rVV10 predicts that Nb4Si3GeS4 in I-42m (on the lattice of Nb4Si3GeSe4) (remark: without LO-TO splitting) has an ω_max(Γ) of 451 cm⁻¹. Experimentally, ZrS (Fm-3m) has a = 5.25 Å (cF8). r²SCAN gives NaCl-type zirconium monosulfide a density of 5.742 g/cm^3, a mean nearest-neighbor separation of 2.612 Å, a length of lattice vector a of 5.224 Å and an average nearest-neighbor distance at the 6-coordinate S site of 2.612 Å. LDA predicts that ZnPd2Cu in Fm-3m (+1.6% biaxial strain in the (110) plane) has an electronic density of states near the Fermi level (within about 0.2 eV) of 0.180 states/eV per atom and an avg. Fermi velocity v_F of 9.305 10⁵ m/s. PBEsol gives Y2SiAlC in #123 a lowest zone-center optical phonon frequency (negative if imaginary) of 92.69 cm⁻¹. r²SCAN gives K2Mg2AsSb in P4mm a density of 3.052 g/cm^3, a mean nearest-neighbor separation of 3.040 Å, a length of lattice vector a of 4.681 Å, a lattice parameter c of 8.033 Å and an average nearest-neighbor distance at the 13-coordinate K site of 3.751 Å. LDA gives W2MoB2 in #127 an enthalpy of formation of -0.35 eV/atom. MACE-MPA-0 (machine-learned potential) predicts that Ca2PtO4 in #65 (remark: without LO-TO splitting) has an ω_max(Γ) of 521 cm⁻¹. r²SCAN gives K2YBiS4 in #10 (+1.5% [100] uniaxial strain) a cell volume per atom of 26.8 A^3/atom.